DFT results

1. InGaZnO4 (amorphous), O atom (bonded to 1 Ga and 3 Zn at 1.87 to 2.03 Å), undefected host, quenched structure no. 8: r2SCAN meta-GGA (remark: such values missed their lab check; a learned potential made the glass) C_Q(¹⁷O) -2.62 MHz, electric-field-gradient (EFG) asymmetry η 0.53